First-principles data

Compound, Case, Method, Remark, Result
Si-Si cleavage reaction between F⁻(aq) and the SiH(SiH3)2-SiH3 cluster model of silicon, "etchant 1 mol dm⁻³, 1 additional explicit solvent water, associative mechanism", ωB97M-V/C-PCM//B3LYP-D4, this method missed its lab check; the change with temperature is unreliable; with so few waters the barrier may be far off, "log10 of the Eyring rate per bond in s⁻¹ (80 °C, 1 mol/L of etchant) 1.4"
the aqueous cleavage of the Ge-Si bond of Ge(SiH3)(OH)F-SiH3 (a cluster model of SiGe) by water, "3 further explicit waters, in pure water, associative path", PBE0-D3(BJ)/SMD//B3LYP-D4, this method missed its lab check; the change with temperature is unreliable; ωB97M-V's barriers for Ge and SiGe are far above those from measured etch rates, "log10 of the Eyring rate per bond in s⁻¹ (80 °C, in pure water) -10.8; log10 of the Eyring rate per bond in s⁻¹ (160 °C, in pure water) -8.0"
Ta–O bond-breaking reaction of the Ta2O5 model cluster TaO(OH)2-OTaO(OH)2 with AcOH in water, "1 M etchant, 3 more waters treated explicitly, bond from the metal to the incoming group forms first", LC-ωPBE-D3(BJ)/SMD//B3LYP-D4, "this method missed its lab check; the change with temperature is unreliable; the metal has fewer neighbors than in many solids, so may react far more easily than its film; the metal may hold too few waters; ωB97M-V's barriers on metals are below measured ones; forms with a further bridge, which can be much lower, were left out", "log10 of the Eyring rate per bond in s⁻¹ (80 °C, 1 mol/L of etchant) 4.7"
"aqueous etching of the B–O linkage of the cluster BF2-OSi(OH)3, modelling borosilicate glass, by HF in combination with HCl", "with 3 extra water molecules treated explicitly, 1 mol L⁻¹ preassembled etchant, via an associative pathway", PBE0-D3(BJ)/SMD//B3LYP-D4, "this method missed its lab check; the change with temperature is unreliable; rough, as its top isn't a saddle", "log10 of the Eyring rate per bond in s⁻¹ (80 °C, 1 mol/L of preassociated etchant) 2.9"